Computed values

compound & system & theory & remark & result \\
\hline
gas-phase reaction CoCl₂ + (CH₃)₂NNH₂ → Co(CH₃N(CH₃)NH)Cl + HCl & - & ωB97X-D3(BJ) & - & change in entropy from reactants to products at 298 K and 1 bar 0.0 J/(mol K); zero-point energy correction to the reaction enthalpy -15.7 kJ mol⁻¹ \\
the gas-phase protolysis NiHCl + H2 → NiH2 + HCl & - & ωB97X-D3(BJ) & a ground state's spin is unsure & change in entropy from reactants to products at 298 K and 1 bar 12.0 J/(mol K); zero-point energy correction to the reaction enthalpy 1.0 kJ mol⁻¹ \\
gas-phase ligand exchange VOCl3 + Al(N(CH3)2)3 → VO(N(CH3)2)Cl2 + Al(N(CH3)2)2Cl & - & ωB97X-D3(BJ) & - & change in entropy from reactants to products at 298 K and 1 bar 22.2 J/(mol K); zero-point energy correction to the reaction enthalpy 1.8 kJ mol⁻¹ \\
gas-phase addition of BCl$_{3}$ to OsO$_{4}$ to form OsO$_{3}$(BCl$_{2}$O)Cl & - & ωB97X-D3(BJ) & - & change in entropy from reactants to products at 298 K and 1 bar -139.8 J/(mol K); zero-point energy correction to the reaction enthalpy 5.4 kJ mol⁻¹ \\
gas-phase reaction Rh(Me-amd)(CO)2 + NH3 → Rh(NH2)(CO)2 + HMe-amd & Me-amd: N,N'-dimethylacetamidinato & PBE0-D3(BJ) & not checked against measurements & ΔS(298 K, 1 bar) for the reaction 39 J/(mol K) \\
gas-phase oxidative addition of GeH$_{4}$ to Ru(C$_{6}$H$_{6}$) to form RuH(C$_{6}$H$_{6}$)(GeH$_{3}$) & - & ωB97X-D3(BJ) (ωB97X-V for some structures) & - & change in entropy from reactants to products at 298 K and 1 bar -134.2 J/(mol K); zero-point energy correction to the reaction enthalpy 8.7 kJ mol⁻¹ \\
gas-phase addition of N$_{2}$H$_{4}$ to MoOCl$_{3}$ to form Mo(NH$_{2}$NH)(OH)Cl$_{3}$ & - & ωB97X-D3(BJ) & - & change in entropy from reactants to products at 298 K and 1 bar -190.1 J/(mol K); zero-point energy correction to the reaction enthalpy 8.3 kJ mol⁻¹ \\
gas-phase ligand-exchange reaction MoCl$_{4}$ + GeH$_{4}$ → MoHCl$_{3}$ + GeH$_{3}$Cl & - & ωB97X-D3(BJ) & - & change in entropy from reactants to products at 298 K and 1 bar 27.3 J/(mol K); zero-point energy correction to the reaction enthalpy 1.0 kJ mol⁻¹ \\